Computed values

## KMg2InSe2S2 (Fmm2)
DFT (PBEsol) results
remark: doubtful
directional harmonic mean hole mass ⟨1/mh*⟩⁻¹: 0.970 m₀

## Cs2BaMg2S4 (C2/m, #12)
DFT-LDA results
directional harmonic mean hole mass ⟨1/mh*⟩⁻¹: 1.147 m₀

## ScZnPO (P4/nmm, #129)
AM05 results
directional harmonic mean hole mass ⟨1/mh*⟩⁻¹: 0.405 m₀

## CdZnAl4O8 (F-43m, #216)
DFT-LDA results
remark: doubtful
directional harmonic mean hole mass ⟨1/mh*⟩⁻¹: 0.886 m₀

## YNaSTe (Cmmm, #65)
DFT (PBEsol) results
directional harmonic mean hole mass ⟨1/mh*⟩⁻¹: 0.286 m₀
G_VRH: 31.72 GPa
isotropic Young's modulus in the Voigt–Reuss–Hill (VRH) scheme: 79.38 GPa
ω_max(Γ) of the simulation cell: 287.1 cm-1
Poisson's ratio (Hill): 0.251
isotropic aggregate VP: 4.663 km/s

## Cd2GeS4 (I-4, #82)
DFT (PBEsol) results
remark: doubtful
directional harmonic mean hole mass ⟨1/mh*⟩⁻¹: 0.430 m₀

## ordered TlI0.5Cl0.5 (Amm2, #38)
r2SCAN+rVV10 results
directional harmonic mean hole mass ⟨1/mh*⟩⁻¹: 0.379 m₀

## Ag5H4F (R-3m, #166)
mTASK results
directional harmonic mean hole mass ⟨1/mh*⟩⁻¹: 0.247 m₀

## KRbH2I4 (I422, #97)
BEEF-vdW results
directional harmonic mean hole mass ⟨1/mh*⟩⁻¹: 0.974 m₀
G_VRH: 4.58 GPa
isotropic Young's modulus in the Voigt–Reuss–Hill (VRH) scheme: 11.72 GPa
ω_max(Γ) of the simulation cell: 652.6 cm-1
Poisson's ratio (Hill): 0.280
isotropic aggregate VP: 2.116 km/s

## SrSnSeTe (Pmm2, #25)
LAK results
directional harmonic mean hole mass ⟨1/mh*⟩⁻¹: 0.118 m₀

## CaSr5As4 (P-3m1)
DFT (PBEsol) results
directional harmonic mean hole mass ⟨1/mh*⟩⁻¹: 0.257 m₀
G_VRH: 16.59 GPa
isotropic Young's modulus in the Voigt–Reuss–Hill (VRH) scheme: 43.30 GPa
C11: 65.90 GPa
C12: 33.83 GPa

## AgZnAsO4 (I-4, #82)
DFT (PBEsol) results
remark: doubtful
directional harmonic mean hole mass ⟨1/mh*⟩⁻¹: 2.194 m₀